Simulation summary

With PBE, we obtain for a neutral vacant P site (site 2 of 2) in Al₃SbP₂ [Cc, no. 9] (36-atom supercell, elemental reference states) a ΔEf of 3.9 eV.
With PBE, we obtain for Pb₂SSe(112̄0) [R3̄m, no. 166] (6.4 Å thick film) (remark: doubtful: it includes the strain energy of another functional's geometry) a surface energy per unit area of 0.5 J/m^2.
Calculations on a neutral Si-on-Pt antisite defect (next to 2 Ge and 4 Si) in Pt₂GeSi [Pmma, no. 51] (calculated in a cell of 32 atoms) with PBEsol yield a mean radial shift ⟨Δr⟩ of the defect's first neighbours (negative if inward) of -0.013 Å and a largest displacement magnitude among host-lattice atoms of 0.184 Å.
With PBEsol, we obtain for zincblende SiGe a cell length a of 5.557 Å, a ρ_calc of 3.899 g/cm^3, a ⟨dNN⟩ of 2.406 Å and a shortest distance between non-H atoms of 2.406 Å.